Calculated properties

Nb12Ga3Sn [Pmmm, No. 47]; r2SCAN; formation energy -0.23 eV per atom
RbFeScF6 [C2]; HSE06; maximum absolute local magnetic moment on Fe (atomic-sphere integration) 3.50 Bohr magnetons
RbFeCl4 (rubidium tetrachloroferrate(III)) [Pnma, No. 62]; r2SCAN+U+rVV10 shifted to the HSE06 gap; n (E ∥ a, λ = 589 nm) 1.79; nb(589 nm) 1.77; n (E ∥ c, λ = 589 nm) 1.78
FeIr3Zn2 [Cmmm, No. 65]; r2SCAN (remark: metallic, and in good metals electrons carry most of the heat); bulk-to-shear modulus ratio 2.29; longitudinal acoustic velocity 4.93 km/s; shear-wave speed cs 2.59 km/s; mean sound velocity vm 2.89 km/s; θ_Debye 362 K; theoretical minimum κL 0.99 W/(m K)
leiteite zinc metaarsenite; r2SCAN+rVV10; mean Bader charge on zinc atoms 1.37 e; mean Bader charge on arsenic atoms 1.81 e; mean Bader charge on oxygen atoms -1.25 e
LaRhIn [P-62m, No. 189]; r2SCAN; unscreened Drude ħω_p 3.18 eV; smallest eigenvalue of the unscreened plasma frequency tensor 2.76 eV; lowest plasmon excitation energy 12.30 eV; opaque-surface solar absorptance α_sol 42 %; luminous transmittance of a 10 nm thick film 23 %; width of the hyperbolic region 0.00 eV
YNb2O6 [C2/m, No. 12]; r2SCAN; elastic stiffness C11 214 GPa; elastic stiffness C12 102 GPa; elastic stiffness C13 98.6 GPa; elastic stiffness C22 282 GPa; elastic stiffness C23 81.7 GPa; elastic stiffness C33 174 GPa
Nb3Sb3O13 [Cm, No. 8]; r2SCAN; average electron effective mass 2.70 m_0
PbBrCl [R-3m]; r2SCAN+rVV10; me* (DOS) 0.90 m_0; CB effective density of states at 300 K 2.1e+19 per cm³; energy difference between the first and second conduction bands 0.14 eV; effective hole mass 2.6 m_0; mh* (DOS) 6.3 m_0; effective density of states at the valence band edge at 300 K 4e+20 per cm³
Rh2IrTe6 [C2/m]; r2SCAN; electronic density of states N(EF) with SO coupling 0.17 per eV per atom
Rb2BaMo2O8 [R-3m, No. 166]; r2SCAN; Rb 4p PDOS per atom integrated over occupied states 6.0; centroid of the occupied Rb 4p PDOS (E_VBM = 0) -7.87 eV; Ba 5p PDOS per atom integrated over occupied states 6.0; centroid of the occupied Ba 5p PDOS (E_VBM = 0) -9.86 eV; Mo 4d PDOS per atom integrated over occupied states 3.5; centroid of the occupied Mo 4d PDOS (E_VBM = 0) -3.00 eV
ordered BaMg0.5Zn1.5 [Cmcm, No. 63]; r2SCAN; real part of the dielectric constant at a wavelength of 633 nm -2.9; imaginary part of the dielectric constant at a wavelength of 633 nm 19
SrBO2(OH) [P21/c]; r2SCAN; H 1s PDOS per atom integrated over occupied states 0.4; centroid of the occupied H 1s PDOS (E_VBM = 0) -6.64 eV; B 2p PDOS per atom integrated over occupied states 1.1; centroid of the occupied B 2p PDOS (E_VBM = 0) -3.89 eV; O 2p PDOS per atom integrated over occupied states 5.1; centroid of the occupied O 2p PDOS (E_VBM = 0) -2.47 eV
Sr2Cr2O7 [P-1]; r2SCAN+U; me* (25° from [100]) 11 m_0; effective electron mass at 4° to the [1−1−1] direction 14 m_0; electron effective mass m* along a direction tilted 27° from the reciprocal axis b* 35 m_0
Sr3Ag8In3 [Immm, No. 71]; r2SCAN; Sr 4d PDOS at EF (states/eV/Sr atom) 0.60; Ag 4d PDOS at EF (states/eV/Ag atom) 0.042; In 5s PDOS at EF (states/eV/In atom) 0.070; In 5p PDOS at EF (states/eV/In atom) 0.73
Ti3Ru2Zn [P4/mmm]; r2SCAN; spectral reflectance R(λ) at 450 nm 53 %; spectral reflectance R(λ) at 550 nm 55 %; spectral reflectance R(λ) at 633 nm 58 %; spectral reflectance R(λ) at 650 nm 58 %